Relaxed structures from a DFT study of these cases:
- a layer of atomic H on the N-terminated ε-TaN(10-11) surface; 9.5 H atoms/nm²
- subsurface interstitial H under the N-terminated ε-TaN(10-11) surface
- inward diffusion of H at the N-terminated ε-TaN(10-11) surface
- outward diffusion of H at the N-terminated ε-TaN(10-11) surface
- the transition state for diffusion of H into the N-terminated ε-TaN(10-11) surface

They can include metastable forms, forms that only their symmetry keeps from distorting, and reference structures, such as a clean host or a free molecule. Many lattices were held, and may come from another functional. Learned potentials proposed many of the starting structures, and made any amorphous part.

A slab (8 H, 45 N and 45 Ta atoms), relaxed in rev-vdW-DF2 with the first 33 atoms held:
98
Lattice="9.488 0 0 -3.4012 8.8574 0 0 0 25.2" pbc="T T F"
N 0.359 2.33 5.5
N 5.551 5.282 5.5
N 1.255 8.235 5.5
Ta 6.535 0.306 6.053
Ta 2.239 3.258 6.053
Ta -2.057 6.211 6.053
Ta 0.359 0.523 6.462
N 7.238 2.316 6.462
Ta 5.551 3.475 6.462
N 2.942 5.268 6.462
Ta 1.254 6.428 6.462
N -1.355 8.221 6.462
Ta 3.671 0.74 6.87
Ta -0.625 3.692 6.87
Ta 4.566 6.645 6.87
N 3.864 2.828 7.423
N -0.433 5.78 7.423
N 4.759 8.732 7.423
N 5.551 0.68 7.949
N 1.254 3.633 7.949
N 6.446 6.585 7.949
Ta 7.431 1.608 8.502
Ta 3.134 4.561 8.502
Ta -1.162 7.513 8.502
N 2.942 0.666 8.91
Ta 1.254 1.825 8.91
N -1.355 3.619 8.91
Ta 6.446 4.778 8.91
N 3.837 6.571 8.91
Ta 2.15 7.73 8.91
Ta 4.566 2.043 9.318
Ta 0.27 4.995 9.318
Ta 5.462 7.948 9.318
N -0.43 1.179 9.877
N 4.761 4.131 9.877
N 0.465 7.084 9.878
N 6.445 1.981 10.405
N 2.149 4.934 10.406
N -2.147 7.886 10.405
Ta 8.324 2.915 10.948
Ta 4.027 5.865 10.949
Ta -0.268 8.819 10.95
Ta 6.451 0.176 11.365
N 3.838 1.973 11.37
Ta 2.155 3.13 11.366
N -0.458 4.925 11.369
Ta -2.142 6.082 11.366
N 4.735 7.875 11.367
Ta 0.275 0.397 11.768
Ta 5.463 3.349 11.773
Ta 1.168 6.302 11.771
N 0.466 2.491 12.325
N 5.658 5.439 12.328
N 1.36 8.394 12.328
N 2.151 0.342 12.858
N 7.344 3.292 12.856
N 3.048 6.24 12.857
Ta 4.028 1.274 13.415
Ta -0.267 4.221 13.414
Ta 4.927 7.17 13.411
N 9.037 0.325 13.804
Ta 7.346 1.478 13.807
N 4.735 3.276 13.819
Ta 3.043 4.436 13.831
N 0.437 6.232 13.811
Ta -1.254 7.391 13.824
Ta 1.149 1.704 14.232
Ta 6.345 4.648 14.233
Ta 2.052 7.604 14.229
N 5.659 0.829 14.763
N 1.352 3.787 14.783
N 6.545 6.732 14.777
N 3.064 1.63 15.277
N -1.245 4.569 15.275
N 3.955 7.515 15.265
Ta 5.849 8.49 15.844
Ta 4.99 2.564 15.888
Ta 0.653 5.542 15.853
N 0.369 1.659 16.235
N 5.57 4.613 16.24
N 1.271 7.581 16.219
Ta 8.161 2.754 16.284
Ta 3.908 5.725 16.262
Ta -0.39 8.679 16.251
Ta 6.408 0.028 16.6
Ta 2.076 2.919 16.614
Ta -2.211 5.866 16.616
N 6.519 1.969 17.146
N 2.209 4.95 17.233
N -2.082 7.893 17.233
H 3.82 2.914 17.401
H -0.448 5.857 17.403
H 4.77 8.824 17.385
H 2.469 1.229 17.57
H 7.622 4.208 17.582
H 3.357 7.168 17.583
H 2.027 5.254 18.198
H -2.27 8.199 18.196

A slab (8 H, 45 N and 45 Ta atoms), relaxed in rev-vdW-DF2 with the first 33 atoms held:
98
Lattice="9.488 0 0 -3.4012 8.8574 0 0 0 25.2" pbc="T T F"
N 0.359 2.33 5.5
N 5.551 5.282 5.5
N 1.255 8.235 5.5
Ta 6.535 0.306 6.053
Ta 2.239 3.258 6.053
Ta -2.057 6.211 6.053
Ta 0.359 0.523 6.462
N 7.238 2.316 6.462
Ta 5.551 3.475 6.462
N 2.942 5.268 6.462
Ta 1.254 6.428 6.462
N -1.355 8.221 6.462
Ta 3.671 0.74 6.87
Ta -0.625 3.692 6.87
Ta 4.566 6.645 6.87
N 3.864 2.828 7.423
N -0.433 5.78 7.423
N 4.759 8.732 7.423
N 5.551 0.68 7.949
N 1.254 3.633 7.949
N 6.446 6.585 7.949
Ta 7.431 1.608 8.502
Ta 3.134 4.561 8.502
Ta -1.162 7.513 8.502
N 2.942 0.666 8.91
Ta 1.254 1.825 8.91
N -1.355 3.619 8.91
Ta 6.446 4.778 8.91
N 3.837 6.571 8.91
Ta 2.15 7.73 8.91
Ta 4.566 2.043 9.318
Ta 0.27 4.995 9.318
Ta 5.462 7.948 9.318
N -0.429 1.177 9.879
N 4.762 4.131 9.877
N 0.465 7.083 9.878
N 6.446 1.982 10.405
N 2.149 4.933 10.404
N -2.148 7.885 10.407
Ta 8.325 2.914 10.949
Ta -0.27 8.819 10.95
Ta 4.028 5.867 10.95
Ta 6.45 0.179 11.367
N 3.837 1.972 11.369
Ta 2.153 3.129 11.362
N -0.457 4.924 11.367
Ta -2.14 6.084 11.369
N 4.733 7.878 11.371
Ta 0.273 0.396 11.774
Ta 5.465 3.35 11.769
Ta 1.169 6.3 11.768
N 0.466 2.486 12.327
N 5.657 5.445 12.328
N 1.359 8.396 12.326
N 2.154 0.336 12.864
N 7.345 3.297 12.853
N 3.047 6.243 12.854
Ta 4.03 1.268 13.411
Ta -0.26 4.219 13.407
Ta 4.926 7.179 13.416
N 9.032 0.325 13.82
Ta 7.347 1.493 13.822
N 4.739 3.275 13.807
Ta 3.042 4.43 13.822
N 0.443 6.225 13.809
Ta -1.243 7.389 13.838
Ta 1.149 1.694 14.234
Ta 6.351 4.659 14.222
Ta 2.057 7.604 14.227
N 5.66 0.836 14.769
N 1.356 3.775 14.776
N 6.544 6.745 14.784
N 3.056 1.611 15.272
N -1.236 4.582 15.262
N 3.935 7.508 15.29
Ta 4.943 2.592 15.848
Ta 0.662 5.525 15.85
Ta 5.826 8.481 15.874
N 0.375 1.652 16.241
N 5.581 4.609 16.226
Ta 3.907 5.683 16.188
Ta 8.212 2.785 16.261
N 1.338 7.536 16.299
Ta -0.349 8.676 16.282
Ta 6.335 0.03 16.573
Ta 2.076 2.913 16.624
Ta -2.212 5.877 16.611
N 6.508 2.028 17.239
N 2.242 4.959 17.223
N -2.068 7.902 17.235
H 3.844 2.924 17.396
H -0.45 5.858 17.394
H 4.673 8.694 17.441
H 2.475 1.236 17.586
H 7.658 4.202 17.568
H 6.31 2.36 18.192
H 2.079 5.284 18.186
H -2.248 8.199 18.203

A slab (8 H, 45 N and 45 Ta atoms), relaxed in rev-vdW-DF2 with the first 33 atoms held:
98
Lattice="9.488 0 0 -3.4012 8.8574 0 0 0 25.2" pbc="T T F"
N 0.359 2.33 5.5
N 5.551 5.282 5.5
N 1.255 8.235 5.5
Ta 6.535 0.306 6.053
Ta 2.239 3.258 6.053
Ta -2.057 6.211 6.053
Ta 0.359 0.523 6.462
N 7.238 2.316 6.462
Ta 5.551 3.475 6.462
N 2.942 5.268 6.462
Ta 1.254 6.428 6.462
N -1.355 8.221 6.462
Ta 3.671 0.74 6.87
Ta -0.625 3.692 6.87
Ta 4.566 6.645 6.87
N 3.864 2.828 7.423
N -0.433 5.78 7.423
N 4.759 8.732 7.423
N 5.551 0.68 7.949
N 1.254 3.633 7.949
N 6.446 6.585 7.949
Ta 7.431 1.608 8.502
Ta 3.134 4.561 8.502
Ta -1.162 7.513 8.502
N 2.942 0.666 8.91
Ta 1.254 1.825 8.91
N -1.355 3.619 8.91
Ta 6.446 4.778 8.91
N 3.837 6.571 8.91
Ta 2.15 7.73 8.91
Ta 4.566 2.043 9.318
Ta 0.27 4.995 9.318
Ta 5.462 7.948 9.318
N -0.429 1.178 9.878
N 4.762 4.132 9.878
N 0.466 7.084 9.877
N 6.447 1.983 10.406
N 2.151 4.934 10.406
N -2.145 7.887 10.405
Ta 8.327 2.913 10.949
Ta 4.031 5.869 10.95
Ta -0.267 8.823 10.949
Ta 6.452 0.178 11.363
N 3.838 1.973 11.365
Ta 2.153 3.129 11.365
N -0.456 4.926 11.366
Ta -2.141 6.082 11.364
N 4.735 7.877 11.368
Ta 0.272 0.393 11.776
Ta 5.464 3.349 11.774
Ta 1.171 6.302 11.772
N 0.466 2.484 12.324
N 5.655 5.439 12.321
N 1.361 8.394 12.319
N 7.347 3.289 12.849
N 2.152 0.336 12.855
N 3.048 6.239 12.854
Ta 4.029 1.264 13.409
Ta -0.269 4.22 13.413
Ta 4.92 7.168 13.417
N 9.028 0.317 13.831
Ta 7.343 1.483 13.814
N 4.732 3.27 13.825
Ta 3.043 4.431 13.811
N 0.433 6.229 13.802
Ta -1.255 7.385 13.808
Ta 1.15 1.691 14.237
Ta 6.337 4.644 14.22
Ta 2.045 7.599 14.219
N 5.655 0.839 14.758
N 1.35 3.782 14.755
N 6.549 6.743 14.761
N 3.048 1.626 15.264
N -1.25 4.578 15.279
N 3.934 7.533 15.29
Ta 4.98 2.578 15.904
Ta 0.683 5.535 15.863
Ta 5.875 8.49 15.909
N 0.361 1.668 16.209
N 5.564 4.582 16.187
N 1.273 7.549 16.194
Ta 8.168 2.776 16.277
Ta 3.872 5.724 16.318
Ta -0.4 8.688 16.302
Ta 6.372 0.038 16.62
Ta 2.095 2.999 16.598
Ta -2.209 5.937 16.619
H 4.539 0.872 17.04
H 5.436 6.757 17.049
N 6.537 1.998 17.125
N 2.209 4.947 17.121
N -2.046 7.908 17.11
H 8.121 0.014 17.388
H 3.843 2.995 17.391
H -0.461 5.9 17.356
H 2.405 1.315 17.585
H 7.62 4.268 17.613
H 3.288 7.223 17.623

A slab (8 H, 45 N and 45 Ta atoms), relaxed in rev-vdW-DF2 with the first 33 atoms held:
98
Lattice="9.488 0 0 -3.4012 8.8574 0 0 0 25.2" pbc="T T F"
N 0.359 2.33 5.5
N 5.551 5.282 5.5
N 1.255 8.235 5.5
Ta 6.535 0.306 6.053
Ta 2.239 3.258 6.053
Ta -2.057 6.211 6.053
Ta 0.359 0.523 6.462
N 7.238 2.316 6.462
Ta 5.551 3.475 6.462
N 2.942 5.268 6.462
Ta 1.254 6.428 6.462
N -1.355 8.221 6.462
Ta 3.671 0.74 6.87
Ta -0.625 3.692 6.87
Ta 4.566 6.645 6.87
N 3.864 2.828 7.423
N -0.433 5.78 7.423
N 4.759 8.732 7.423
N 5.551 0.68 7.949
N 1.254 3.633 7.949
N 6.446 6.585 7.949
Ta 7.431 1.608 8.502
Ta 3.134 4.561 8.502
Ta -1.162 7.513 8.502
N 2.942 0.666 8.91
Ta 1.254 1.825 8.91
N -1.355 3.619 8.91
Ta 6.446 4.778 8.91
N 3.837 6.571 8.91
Ta 2.15 7.73 8.91
Ta 4.566 2.043 9.318
Ta 0.27 4.995 9.318
Ta 5.462 7.948 9.318
N -0.43 1.177 9.877
N 4.762 4.132 9.875
N 0.464 7.084 9.875
N 6.446 1.982 10.405
N 2.15 4.932 10.403
N -2.147 7.887 10.405
Ta 4.032 5.868 10.948
Ta -0.27 8.822 10.949
Ta 8.325 2.911 10.951
Ta 6.451 0.179 11.364
N 3.836 1.974 11.366
Ta 2.151 3.128 11.365
N -0.457 4.922 11.366
Ta -2.14 6.083 11.365
N 4.734 7.879 11.37
Ta 0.271 0.394 11.778
Ta 5.465 3.351 11.769
Ta 1.169 6.301 11.766
N 0.468 2.48 12.331
N 5.66 5.445 12.322
N 1.359 8.396 12.315
N 3.051 6.242 12.847
N 2.155 0.327 12.863
N 7.342 3.286 12.855
Ta 4.032 1.264 13.418
Ta -0.267 4.215 13.411
Ta 4.923 7.176 13.425
N 9.022 0.328 13.823
Ta 7.33 1.484 13.839
N 4.732 3.288 13.8
Ta 3.038 4.433 13.804
N 0.441 6.225 13.798
Ta -1.254 7.376 13.814
Ta 1.161 1.683 14.244
Ta 6.342 4.66 14.231
Ta 2.052 7.608 14.211
N 5.632 0.847 14.798
N 1.353 3.77 14.757
N 6.551 6.745 14.77
N 3.064 1.589 15.297
N -1.231 4.564 15.274
N 3.95 7.524 15.298
Ta 4.95 2.648 15.829
Ta 0.685 5.52 15.855
Ta 5.868 8.49 15.894
N 0.364 1.689 16.227
N 5.548 4.65 16.219
N 1.286 7.508 16.154
Ta 8.182 2.772 16.255
Ta 3.837 5.716 16.286
Ta -0.393 8.665 16.384
Ta 2.114 2.981 16.601
Ta -2.186 5.947 16.601
Ta 2.895 8.816 16.64
N 2.193 4.918 17.137
N -2.07 7.895 17.149
N 6.48 2.016 17.213
H 3.873 2.956 17.381
H -0.436 5.902 17.367
H 4.675 8.822 17.386
H 4.55 0.444 17.56
H 2.411 1.327 17.625
H 7.65 4.223 17.579
H 3.3 7.15 17.617
H 6.244 2.313 18.168

A slab (8 H, 45 N and 45 Ta atoms), relaxed in rev-vdW-DF2 with the first 33 atoms held:
98
Lattice="9.488 0 0 -3.4012 8.8574 0 0 0 25.2" pbc="T T F"
N 0.359 2.33 5.5
N 5.551 5.282 5.5
N 1.255 8.235 5.5
Ta 6.535 0.306 6.053
Ta 2.239 3.258 6.053
Ta -2.057 6.211 6.053
Ta 0.359 0.523 6.462
N 7.238 2.316 6.462
Ta 5.551 3.475 6.462
N 2.942 5.268 6.462
Ta 1.254 6.428 6.462
N -1.355 8.221 6.462
Ta 3.671 0.74 6.87
Ta -0.625 3.692 6.87
Ta 4.566 6.645 6.87
N 3.864 2.828 7.423
N -0.433 5.78 7.423
N 4.759 8.732 7.423
N 5.551 0.68 7.949
N 1.254 3.633 7.949
N 6.446 6.585 7.949
Ta 7.431 1.608 8.502
Ta 3.134 4.561 8.502
Ta -1.162 7.513 8.502
N 2.942 0.666 8.91
Ta 1.254 1.825 8.91
N -1.355 3.619 8.91
Ta 6.446 4.778 8.91
N 3.837 6.571 8.91
Ta 2.15 7.73 8.91
Ta 4.566 2.043 9.318
Ta 0.27 4.995 9.318
Ta 5.462 7.948 9.318
N -0.43 1.178 9.877
N 4.762 4.131 9.878
N 0.466 7.085 9.877
N 6.445 1.983 10.406
N 2.15 4.934 10.406
N -2.146 7.885 10.404
Ta 8.324 2.913 10.948
Ta -0.268 8.823 10.95
Ta 4.03 5.865 10.95
Ta 6.453 0.178 11.363
N 3.837 1.972 11.369
Ta 2.154 3.13 11.365
N -0.457 4.925 11.365
Ta -2.143 6.081 11.365
N 4.735 7.876 11.368
Ta 0.273 0.395 11.772
Ta 5.461 3.348 11.778
Ta 1.171 6.304 11.767
N 0.468 2.487 12.325
N 5.657 5.437 12.329
N 1.359 8.398 12.32
N 2.151 0.34 12.859
N 7.344 3.288 12.853
N 3.048 6.241 12.853
Ta 4.027 1.27 13.415
Ta -0.266 4.216 13.407
Ta 4.922 7.174 13.417
N 9.033 0.322 13.812
Ta 7.344 1.48 13.815
N 4.73 3.272 13.839
Ta 3.04 4.439 13.832
N 0.438 6.231 13.796
Ta -1.253 7.383 13.802
Ta 1.15 1.696 14.235
Ta 6.343 4.643 14.236
Ta 2.045 7.606 14.215
N 5.658 0.841 14.768
N 1.346 3.784 14.773
N 6.549 6.731 14.759
N 3.046 1.634 15.278
N -1.245 4.56 15.263
N 3.949 7.53 15.283
Ta 0.648 5.546 15.829
Ta 4.983 2.576 15.92
Ta 5.882 8.478 15.877
N 0.37 1.662 16.239
N 5.558 4.622 16.215
N 1.273 7.54 16.196
Ta 8.175 2.763 16.274
Ta 3.893 5.73 16.257
Ta -0.413 8.669 16.31
Ta 6.38 0.025 16.62
Ta 2.067 2.926 16.613
Ta -2.181 5.937 16.597
H 4.537 0.85 17.048
N 6.542 1.992 17.131
N -2.063 7.882 17.13
N 2.191 4.952 17.226
H 3.809 2.953 17.418
H -0.419 5.882 17.375
H 4.728 8.833 17.372
H 2.405 1.27 17.587
H 7.619 4.258 17.587
H 3.359 7.169 17.606
H 2.004 5.266 18.187

A slab (8 H, 45 N and 45 Ta atoms), relaxed in rev-vdW-DF2 with the first 33 atoms held:
98
Lattice="9.488 0 0 -3.4012 8.8574 0 0 0 25.2" pbc="T T F"
N 0.359 2.33 5.5
N 5.551 5.282 5.5
N 1.255 8.235 5.5
Ta 6.535 0.306 6.053
Ta 2.239 3.258 6.053
Ta -2.057 6.211 6.053
Ta 0.359 0.523 6.462
N 7.238 2.316 6.462
Ta 5.551 3.475 6.462
N 2.942 5.268 6.462
Ta 1.254 6.428 6.462
N -1.355 8.221 6.462
Ta 3.671 0.74 6.87
Ta -0.625 3.692 6.87
Ta 4.566 6.645 6.87
N 3.864 2.828 7.423
N -0.433 5.78 7.423
N 4.759 8.732 7.423
N 5.551 0.68 7.949
N 1.254 3.633 7.949
N 6.446 6.585 7.949
Ta 7.431 1.608 8.502
Ta 3.134 4.561 8.502
Ta -1.162 7.513 8.502
N 2.942 0.666 8.91
Ta 1.254 1.825 8.91
N -1.355 3.619 8.91
Ta 6.446 4.778 8.91
N 3.837 6.571 8.91
Ta 2.15 7.73 8.91
Ta 4.566 2.043 9.318
Ta 0.27 4.995 9.318
Ta 5.462 7.948 9.318
N -0.43 1.178 9.877
N 4.762 4.132 9.878
N 0.466 7.085 9.878
N 6.445 1.982 10.405
N 2.151 4.934 10.405
N -2.147 7.886 10.405
Ta 8.324 2.914 10.948
Ta 4.032 5.866 10.95
Ta -0.266 8.822 10.95
Ta 6.451 0.178 11.366
N 3.839 1.97 11.369
Ta 2.157 3.13 11.363
N -0.456 4.923 11.363
Ta -2.141 6.077 11.361
N 4.736 7.877 11.371
Ta 0.271 0.395 11.771
Ta 5.463 3.349 11.776
Ta 1.172 6.303 11.77
N 0.468 2.489 12.321
N 5.657 5.439 12.326
N 1.359 8.394 12.325
N 2.151 0.336 12.852
N 7.343 3.293 12.854
N 3.052 6.241 12.853
Ta 4.026 1.267 13.418
Ta -0.268 4.222 13.41
Ta 4.92 7.173 13.42
N 9.021 0.335 13.815
Ta 7.333 1.485 13.814
N 4.734 3.269 13.835
Ta 3.049 4.434 13.814
N 0.443 6.224 13.803
Ta -1.251 7.355 13.784
Ta 1.136 1.728 14.226
Ta 6.336 4.644 14.242
Ta 2.051 7.6 14.222
N 5.651 0.838 14.772
N 1.357 3.782 14.761
N 6.544 6.726 14.763
H -1.804 8.751 15.03
N 3.058 1.621 15.287
N -1.238 4.569 15.269
N 3.949 7.526 15.299
Ta 4.988 2.591 15.919
Ta 0.688 5.528 15.866
Ta 5.868 8.485 15.888
N 0.362 1.684 16.22
N 5.549 4.627 16.22
N 1.28 7.538 16.206
Ta 8.167 2.775 16.275
Ta 3.847 5.714 16.294
Ta -0.376 8.68 16.369
Ta 6.38 0.026 16.63
Ta 2.097 2.993 16.611
Ta -2.183 5.943 16.602
H 4.548 0.843 17.107
N 6.54 1.996 17.132
N 2.198 4.932 17.14
N -2.067 7.89 17.149
H 3.843 2.985 17.405
H -0.439 5.901 17.371
H 4.731 8.823 17.375
H 2.424 1.297 17.62
H 7.626 4.261 17.59
H 3.323 7.209 17.63

A slab (8 H, 45 N and 45 Ta atoms), relaxed in rev-vdW-DF2 with the first 33 atoms held:
98
Lattice="9.488 0 0 -3.4012 8.8574 0 0 0 25.2" pbc="T T F"
N 0.359 2.33 5.5
N 5.551 5.282 5.5
N 1.255 8.235 5.5
Ta 6.535 0.306 6.053
Ta 2.239 3.258 6.053
Ta -2.057 6.211 6.053
Ta 0.359 0.523 6.462
N 7.238 2.316 6.462
Ta 5.551 3.475 6.462
N 2.942 5.268 6.462
Ta 1.254 6.428 6.462
N -1.355 8.221 6.462
Ta 3.671 0.74 6.87
Ta -0.625 3.692 6.87
Ta 4.566 6.645 6.87
N 3.864 2.828 7.423
N -0.433 5.78 7.423
N 4.759 8.732 7.423
N 5.551 0.68 7.949
N 1.254 3.633 7.949
N 6.446 6.585 7.949
Ta 7.431 1.608 8.502
Ta 3.134 4.561 8.502
Ta -1.162 7.513 8.502
N 2.942 0.666 8.91
Ta 1.254 1.825 8.91
N -1.355 3.619 8.91
Ta 6.446 4.778 8.91
N 3.837 6.571 8.91
Ta 2.15 7.73 8.91
Ta 4.566 2.043 9.318
Ta 0.27 4.995 9.318
Ta 5.462 7.948 9.318
N -0.43 1.178 9.877
N 4.761 4.132 9.878
N 0.465 7.085 9.879
N 6.447 1.983 10.404
N 2.149 4.934 10.406
N -2.147 7.885 10.404
Ta 8.325 2.914 10.949
Ta 4.029 5.865 10.95
Ta -0.267 8.821 10.948
Ta 6.457 0.18 11.363
N 3.837 1.973 11.369
Ta 2.151 3.131 11.366
N -0.458 4.925 11.366
Ta -2.147 6.077 11.361
N 4.736 7.875 11.369
Ta 0.271 0.395 11.773
Ta 5.465 3.351 11.774
Ta 1.168 6.304 11.769
N 0.466 2.486 12.326
N 5.654 5.436 12.325
N 1.367 8.401 12.327
N 2.142 0.337 12.852
N 7.343 3.29 12.855
N 3.047 6.24 12.857
Ta 4.037 1.291 13.403
Ta -0.272 4.218 13.414
Ta 4.919 7.171 13.422
N 9.031 0.322 13.815
Ta 7.345 1.48 13.814
N 4.73 3.27 13.834
Ta 3.04 4.429 13.818
N 0.435 6.215 13.804
Ta -1.278 7.359 13.792
Ta 1.154 1.697 14.237
Ta 6.335 4.645 14.242
Ta 2.066 7.591 14.222
H 0.165 8.429 14.486
N 5.656 0.837 14.766
N 1.348 3.779 14.76
N 6.537 6.731 14.767
N 3.048 1.625 15.288
N -1.242 4.567 15.275
N 3.942 7.517 15.297
Ta 4.986 2.581 15.924
Ta 0.684 5.532 15.867
Ta 5.873 8.489 15.882
N 0.368 1.678 16.223
N 5.545 4.621 16.222
N 1.283 7.533 16.218
Ta 8.169 2.764 16.274
Ta 3.842 5.706 16.295
Ta -0.422 8.681 16.37
Ta 6.381 0.02 16.632
Ta 2.089 2.99 16.609
Ta -2.192 5.932 16.606
H 4.526 0.837 17.105
N 6.537 1.99 17.133
N 2.19 4.93 17.143
N -2.073 7.894 17.141
H 3.839 2.985 17.403
H -0.448 5.895 17.375
H 4.732 8.834 17.38
H 2.392 1.311 17.622
H 7.624 4.252 17.587
H 3.327 7.205 17.63

A slab (8 H, 45 N and 45 Ta atoms), relaxed in rev-vdW-DF2 with the first 33 atoms held:
98
Lattice="9.488 0 0 -3.4012 8.8574 0 0 0 25.2" pbc="T T F"
N 0.359 2.33 5.5
N 5.551 5.282 5.5
N 1.255 8.235 5.5
Ta 6.535 0.306 6.053
Ta 2.239 3.258 6.053
Ta -2.057 6.211 6.053
Ta 0.359 0.523 6.462
N 7.238 2.316 6.462
Ta 5.551 3.475 6.462
N 2.942 5.268 6.462
Ta 1.254 6.428 6.462
N -1.355 8.221 6.462
Ta 3.671 0.74 6.87
Ta -0.625 3.692 6.87
Ta 4.566 6.645 6.87
N 3.864 2.828 7.423
N -0.433 5.78 7.423
N 4.759 8.732 7.423
N 5.551 0.68 7.949
N 1.254 3.633 7.949
N 6.446 6.585 7.949
Ta 7.431 1.608 8.502
Ta 3.134 4.561 8.502
Ta -1.162 7.513 8.502
N 2.942 0.666 8.91
Ta 1.254 1.825 8.91
N -1.355 3.619 8.91
Ta 6.446 4.778 8.91
N 3.837 6.571 8.91
Ta 2.15 7.73 8.91
Ta 4.566 2.043 9.318
Ta 0.27 4.995 9.318
Ta 5.462 7.948 9.318
N -0.43 1.178 9.879
N 4.762 4.131 9.878
N 0.465 7.085 9.877
N 6.446 1.981 10.405
N 2.15 4.935 10.404
N -2.147 7.886 10.406
Ta 8.326 2.913 10.947
Ta -0.269 8.821 10.95
Ta 4.03 5.866 10.95
Ta 6.448 0.173 11.36
N 3.839 1.969 11.367
Ta 2.16 3.132 11.362
N -0.46 4.927 11.366
Ta -2.147 6.082 11.367
N 4.734 7.875 11.369
Ta 0.272 0.396 11.772
Ta 5.46 3.347 11.776
Ta 1.169 6.305 11.77
N 0.476 2.494 12.328
N 5.653 5.437 12.329
N 1.357 8.393 12.321
N 7.334 3.294 12.846
N 2.149 0.333 12.862
N 3.048 6.24 12.854
Ta 4.025 1.262 13.416
Ta -0.26 4.245 13.4
Ta 4.915 7.17 13.423
N 9.028 0.311 13.811
Ta 7.317 1.461 13.797
N 4.735 3.267 13.837
Ta 3.049 4.43 13.813
N 0.431 6.227 13.805
Ta -1.262 7.378 13.813
Ta 1.175 1.687 14.238
Ta 6.336 4.646 14.244
Ta 2.037 7.596 14.225
H -0.721 2.526 14.458
N 5.648 0.833 14.77
N 1.353 3.779 14.754
N 6.537 6.733 14.767
N 3.044 1.612 15.277
N -1.244 4.572 15.28
N 3.934 7.523 15.295
Ta 4.969 2.577 15.922
Ta 0.685 5.526 15.874
Ta 5.874 8.488 15.882
N 0.371 1.67 16.238
N 5.544 4.62 16.219
N 1.267 7.539 16.209
Ta 8.159 2.773 16.319
Ta 3.843 5.708 16.288
Ta -0.422 8.667 16.323
Ta 6.374 0.011 16.631
Ta 2.09 2.987 16.609
Ta -2.194 5.942 16.608
H 4.534 0.861 17.039
N 6.534 1.989 17.141
N 2.195 4.928 17.142
N -2.082 7.89 17.133
H 3.84 2.977 17.409
H -0.447 5.907 17.374
H 4.721 8.828 17.382
H 2.402 1.303 17.603
H 7.62 4.257 17.605
H 3.317 7.199 17.622

A slab (8 H, 45 N and 45 Ta atoms), relaxed in rev-vdW-DF2 with the first 33 atoms held:
98
Lattice="9.488 0 0 -3.4012 8.8574 0 0 0 25.2" pbc="T T F"
N 0.359 2.33 5.5
N 5.551 5.282 5.5
N 1.255 8.235 5.5
Ta 6.535 0.306 6.053
Ta 2.239 3.258 6.053
Ta -2.057 6.211 6.053
Ta 0.359 0.523 6.462
N 7.238 2.316 6.462
Ta 5.551 3.475 6.462
N 2.942 5.268 6.462
Ta 1.254 6.428 6.462
N -1.355 8.221 6.462
Ta 3.671 0.74 6.87
Ta -0.625 3.692 6.87
Ta 4.566 6.645 6.87
N 3.864 2.828 7.423
N -0.433 5.78 7.423
N 4.759 8.732 7.423
N 5.551 0.68 7.949
N 1.254 3.633 7.949
N 6.446 6.585 7.949
Ta 7.431 1.608 8.502
Ta 3.134 4.561 8.502
Ta -1.162 7.513 8.502
N 2.942 0.666 8.91
Ta 1.254 1.825 8.91
N -1.355 3.619 8.91
Ta 6.446 4.778 8.91
N 3.837 6.571 8.91
Ta 2.15 7.73 8.91
Ta 4.566 2.043 9.318
Ta 0.27 4.995 9.318
Ta 5.462 7.948 9.318
N -0.43 1.178 9.878
N 4.761 4.131 9.878
N 0.466 7.085 9.878
N 6.445 1.983 10.405
N 2.149 4.934 10.406
N -2.145 7.887 10.404
Ta 8.326 2.914 10.948
Ta 4.029 5.865 10.949
Ta -0.266 8.823 10.95
Ta 6.454 0.173 11.359
N 3.838 1.972 11.37
Ta 2.153 3.13 11.367
N -0.457 4.924 11.367
Ta -2.139 6.082 11.363
N 4.737 7.874 11.365
Ta 0.276 0.394 11.773
Ta 5.461 3.349 11.774
Ta 1.169 6.304 11.771
N 0.466 2.486 12.329
N 5.658 5.441 12.325
N 1.36 8.396 12.322
N 7.345 3.291 12.846
N 2.153 0.337 12.861
N 3.048 6.243 12.852
Ta 4.028 1.267 13.415
Ta -0.271 4.223 13.415
Ta 4.918 7.176 13.418
N 9.037 0.319 13.811
Ta 7.347 1.454 13.784
N 4.729 3.281 13.842
Ta 3.039 4.437 13.816
N 0.436 6.227 13.807
Ta -1.251 7.384 13.809
Ta 1.158 1.695 14.237
Ta 6.322 4.681 14.229
Ta 2.042 7.598 14.223
N 5.656 0.83 14.763
N 1.349 3.779 14.76
N 6.547 6.736 14.764
H 6.792 2.828 15.032
N 3.051 1.622 15.281
N -1.231 4.576 15.279
N 3.941 7.527 15.292
Ta 4.956 2.583 15.931
Ta 0.684 5.533 15.873
Ta 5.88 8.482 15.88
N 0.373 1.674 16.23
N 5.54 4.625 16.214
N 1.272 7.545 16.203
Ta 8.211 2.778 16.316
Ta 3.841 5.72 16.29
Ta -0.416 8.673 16.32
Ta 6.382 0.029 16.624
Ta 2.092 2.995 16.609
Ta -2.191 5.945 16.609
H 4.539 0.867 17.045
N 6.544 1.996 17.144
N 2.197 4.935 17.145
N -2.075 7.894 17.13
H 3.841 2.96 17.414
H -0.445 5.916 17.375
H 4.729 8.842 17.37
H 2.394 1.31 17.603
H 7.658 4.245 17.602
H 3.321 7.216 17.624
